DFT results

Ba2(O2)F2 (001) (space group C2/m, monoclinic), F-terminated, with Ba beneath, from the bulk band edges by r2SCAN meta-GGA -> IP 4.46 eV
tin monotelluride (110) (space group Pm-3m, cubic), SnTe-terminated, with SnTe beneath by r2SCAN+rVV10 -> outward shift δz of outer Sn atoms with respect to mid-slab 0.10 Å, outward shift δz of outer Te atoms with respect to mid-slab 0.39 Å